Simulation summary

[r2SCAN] orthorhombic Zr3SiN(130) surface [Cmcm, No. 63]: surface energy = 1.72 J/m2
[r2SCAN+rVV10] Zn3(AsO4)2 [P21/c], (001) surface: surface energy = 0.78 J/m2
[r2SCAN+rVV10] La3Nd2Sn4 [P21/c], (11-3) surface (remark: perhaps lowered by a distortion): surface energy = 1.03 J/m2
[r2SCAN] orthorhombic Ni5Si2(110) surface [Cccm, No. 66], ISPIN = 1: surface energy = 1.95 J/m2
[r2SCAN] tetragonal Be8GaSn7As16(101) surface [I-4, No. 82]: surface energy = 0.85 J/m2
[r2SCAN] β-Y2Si2O7(110) surface [C2/m, No. 12]: surface energy = 1.12 J/m2
[r2SCAN] orthorhombic FeZn2(010) surface [Cmcm, No. 63]: surface energy = 1.14 J/m2
[r2SCAN] orthorhombic TiCoSi(101) surface [Pnma, No. 62]: surface energy = 2.28 J/m2
[r2SCAN] Ba7MgW8N24 [P1], (10-1) surface (remark: perhaps lowered by a distortion): surface energy = 0.85 J/m2
[r2SCAN] orthorhombic Mn3CoRu2As3(102) surface [Amm2, No. 38]: surface energy = 1.09 J/m2
[r2SCAN] monoclinic CaSi7N10(100) surface [Pc, No. 7] (remark: may be polar): surface energy = 2.16 J/m2
[r2SCAN] orthorhombic Nb5GaC2(011) surface [Immm, No. 71]: surface energy = 2.28 J/m2
[r2SCAN+rVV10] Ti5CuBi3 [P63/mcm], (10-10) surface: surface energy = 1.20 J/m2
[r2SCAN] CaSm2FeS5 [I4/mcm], (001) surface (remark: perhaps lowered by a distortion): surface energy = 0.58 J/m2
[r2SCAN] trigonal ordered Ge0.125Si0.875O2(10-10) surface [P3121, No. 152] (remark: perhaps lowered by a distortion): surface energy = 2.19 J/m2
[r2SCAN] LaPd4As2 [P42/mnm], (211) surface: surface energy = 1.08 J/m2